* Ni₈PdS₈ in Fm3̄m: DFT-r2SCAN net spin moment 0.00 μB/atom